DFT results

DFT-r2SCAN gives Rh3Ni2 (C2/m) a main component Vzz of the EFG tensor at Ni of 0.72 ×10²¹ V/m², a η of the EFG at Ni of 0.84, an absolute value of the nuclear quadrupole coupling constant of nickel of 2.81 MHz and a highest NQR transition frequency for Ni of 1.56 MHz.

r2SCAN+rVV10 gives K2CaCeTe4 (P2/m) a main component Vzz of the EFG tensor at Ca of 0.44 ×10²¹ V/m², a η of the EFG at Ca of 0.07, an absolute value of the nuclear quadrupole coupling constant of calcium of 0.438 MHz and a highest NQR transition frequency for Ca of 0.094 MHz.

DFT-r2SCAN gives AgBF4 (silver tetrafluoroborate) (Pnma) a main component Vzz of the EFG tensor at Ag of -2.05 ×10²¹ V/m², a η of the EFG at Ag of 0.63, a main component Vzz of the EFG tensor at B of -0.15 ×10²¹ V/m², a η of the EFG at B of 0.86, an absolute value of the nuclear quadrupole coupling constant of boron of 0.148 MHz and a highest NQR transition frequency for B of 0.082 MHz.

r2SCAN+rVV10 gives CuYKBr5 (C2/c) a main component Vzz of the EFG tensor at Cu of -0.88 ×10²¹ V/m², a η of the EFG at Cu of 0.25, an absolute value of the nuclear quadrupole coupling constant of copper of 4.68 MHz and a highest NQR transition frequency for Cu of 2.36 MHz.

DFT-r2SCAN gives AgTiZr4 (P4/mmm) a main component Vzz of the EFG tensor at Ti of 1.95 ×10²¹ V/m², a η of the EFG at Ti of 0.00, an absolute value of the nuclear quadrupole coupling constant of titanium of 11.6 MHz, a highest NQR transition frequency for Ti of 2.49 MHz, a main component Vzz of the EFG tensor at Ag of -6.15 ×10²¹ V/m² and a η of the EFG at Ag of 0.00.

DFT-r2SCAN gives Rh2GeAs (Pmn21) a main component Vzz of the EFG tensor at Ge of 8.94 ×10²¹ V/m², a η of the EFG at Ge of 0.89, an absolute value of the nuclear quadrupole coupling constant of germanium of 42.4 MHz, a highest NQR transition frequency for Ge of 6.58 MHz, a main component Vzz of the EFG tensor at As of -8.65 ×10²¹ V/m² and a η of the EFG at As of 0.73.

DFT-r2SCAN gives Ta2Ti4Si3C3 (C2/c) a main component Vzz of the EFG tensor at Ta of 5.89 ×10²¹ V/m², a η of the EFG at Ta of 0.29, an absolute value of the nuclear quadrupole coupling constant of tantalum of 451 MHz and a highest NQR transition frequency for Ta of 95.9 MHz.

DFT-r2SCAN gives RbY(SO4)2 (P2/c) a main component Vzz of the EFG tensor at S of -2.96 ×10²¹ V/m², a η of the EFG at S of 0.95, an absolute value of the nuclear quadrupole coupling constant of sulfur of 4.97 MHz and a highest NQR transition frequency for S of 2.84 MHz.

DFT-r2SCAN gives SnGaAg4 (Imma) a main component Vzz of the EFG tensor at Ga of 9.03 ×10²¹ V/m², a η of the EFG at Ga of 0.81, an absolute value of the nuclear quadrupole coupling constant of gallium of 37.3 MHz, a highest NQR transition frequency for Ga of 20.6 MHz, a main component Vzz of the EFG tensor at Sn of 9.77 ×10²¹ V/m² and a η of the EFG at Sn of 0.86.

DFT-r2SCAN gives Rh3NiMg4 (R-3m) a main component Vzz of the EFG tensor at Ni of 0.45 ×10²¹ V/m², a η of the EFG at Ni of 0.00, an absolute value of the nuclear quadrupole coupling constant of nickel of 1.75 MHz and a highest NQR transition frequency for Ni of 0.875 MHz.

r2SCAN+rVV10 predicts that HfBaSe3 (P6_3/mmc) has a main component Vzz of the EFG tensor at Ba of 5.29 ×10²¹ V/m², a η of the EFG at Ba of 0.00, an absolute value of the nuclear quadrupole coupling constant of barium of 30.2 MHz, a highest NQR transition frequency for Ba of 15.1 MHz, a main component Vzz of the EFG tensor at Hf of -13.1 ×10²¹ V/m² and a η of the EFG at Hf of 0.00.

DFT-r2SCAN gives Ga2LaCa (P4/mmm) a main component Vzz of the EFG tensor at Ca of 0.03 ×10²¹ V/m², a main component Vzz of the EFG tensor at La of -2.15 ×10²¹ V/m², a η of the EFG at La of 0.00, an absolute value of the nuclear quadrupole coupling constant of lanthanum of 10.7 MHz, a highest NQR transition frequency for La of 2.30 MHz and a main component Vzz of the EFG tensor at Ga of -0.32 ×10²¹ V/m².